First-principles data

siloxane-terminated α-quartz SiO$_2$(0001), band of the symmetric C-H stretch of CH3 bonded to N (2 modes per cell) at the reacting site after the step SiMe3(NMe2) → SiMe3* + NMe2*, computational cell 1.4 nm² in area
functional: rev-vdW-DF2
remark: the product may have lower forms
bond length averaged over the stretching bonds: 1.107 Å